First-principles data

Crystal  Symmetry  System  Method  Remark  Result
0.23% Zr-doped Cu with 30 nm grains and Σ5(100) twist GBs  -  -  Ours   (PBE) with saddles  -  host-metal activation energy in the covered boundary 1.07 eV; solute remaining in the grains 0.000 at%; energy change upon segregation ΔE_seg -0.913 eV; log10 TTF (hours) 3.53
(001) tetragonal Al5Ga2Zn2V3 surface  No. 123  -  learned potential, on a structure that it relaxed and DFT didn't  -  H adsorption energy from a machine-learned potential (structure relaxed with the same potential) -0.14 eV; O adsorption energy from a machine-learned potential (structure relaxed with the same potential) -0.59 eV; E_ads(CO) from MLIP relaxation -1.50 eV
NpGe3  Pm-3m  -  r2SCAN  -  density ρ 9.82 g/cm3; energy above the lowest-energy combination of other phases 33 meV atom⁻¹; cohesive energy per atom 4.35 eV atom⁻¹; N(EF) 0.63 per eV per atom
tetragonal PdTi  No. 123  no spin  r2SCAN+rVV10  -  density ρ 8.46 g/cm3; cohesive energy per atom 5.20 eV atom⁻¹; N(EF) 1.119 per eV per atom
Ac2PtAs  R-3m  -  r2SCAN  -  magnetic moment 0.0 Bohr magnetons per atom
dilute solid solution of gallium in silver held at 380 °C and −0.8 GPa  -  -  VASP (PBE)  positive pressure is hydrostatic tension  solute–vacancy binding energy 0.0777 eV; relaxation volume V_rel of the solute atom -2.29 Å3; solute diffusion activation energy 1.36 eV; log10 solute diff. coeff. (cm2/s) -12.58
trigonal Hf3Si2N6  No. 164  -  r2SCAN  -  heat of formation -1.5 eV atom⁻¹
tetragonal ScBi2O4Cl  No. 123  -  r2SCAN  -  volume per atom 16 A^3/atom
(100) tetragonal CdThAs2O8 surface  No. 119  -  r2SCAN+rVV10  -  ionization potential (semilocal DFT) 8.08 eV; semi-local DFT electron affinity (EA) 4.14 eV
copper-doped ZnTe with a dopant concentration of 10^16.7 cm⁻³, grown at 900 °C and anion share 0.75  -  -  HSE (33% exact exchange) defect energies in mass action  an upper limit  decimal logarithm of the compensation charge density in cm⁻³ 12
CsTh3Sb4  R-3m  -  PBE  -  magnetic moment 0.0 Bohr magnetons per atom
10-nm-thick Ca-doped Ga24In12N36  -  -  HSE06 configuration-coordinate curves, with band edges from PBE+U shifted to HSE06  -  electron capture barrier 0.606 eV